Task: estimate the r2SCAN+U+rVV10 result for VBr2Cl [C2/m].
Answer: heat of formation -1.19 eV atom⁻¹